Simulation summary

lacunar spinel V4GaSe8 in F-43m, No. 216, (0 0 1) surface, 15.1 Å slab by MACE-MPA-0 (machine-learned potential) => specific surface energy 0.23 J/m²
barium magnesium iron hydride BaMg2FeH8 in P-3m1, No. 164, (10-10) surface, 3.9 Å slab by HSE06 hybrid DFT => specific surface energy 0.48 J/m²
TlSe-type TlS, (1 0 0) surface, 11.5 Å slab by BLYP (remark: doubtful: it includes the strain energy of another functional's geometry) => specific surface energy 0.02 J/m²
TaVMo intermetallic in P4/nmm, No. 129, (1 0 0) surface, 6.2 Å slab by DFT (PBEsol) => specific surface energy 3.19 J/m²
AmOCl in P4/nmm, (101) surface, 10.2 Å film by HSE06 hybrid DFT (remark: doubtful: it includes the strain energy of another functional's geometry) => specific surface energy 0.71 J/m²
CoPd2Ni4 intermetallic in R3m, No. 160, (11-20) surface, 3.9 Å slab by DFT (PBEsol) => specific surface energy 2.27 J/m²
magnesium boride Mg2B in C2/m, No. 12, (0 1 0) surface, 9.4 Å slab by PET-OMAD-S (machine-learned potential) => specific surface energy 1.19 J/m²
tantalum tungsten nitride TaWN2 in Cmc21, No. 36, (1 1 0) surface, 12.2 Å slab by DFT-LDA (remark: doubtful: it includes the strain energy of another functional's geometry) => specific surface energy 2.92 J/m²